Simulation summary

- Bi3SbSe3Te3 [R3m, #160]: sX-LDA computed smallest direct gap 0.532 eV
- BeCN2 [I-4m2, #119]: r²SCAN+D3(BJ) (remark: doubtful) hole mass (harmonic mean over directions) 0.758 m_e
- KBrCl2 [R-3m, #166]: HISS lowest optical phonon at the zone centre (negative if imaginary) 43.60 cm⁻¹
- NaLiMgS2 [P3m1, #156]: PET-OMat-S (machine-learned potential) bulk modulus 36 GPa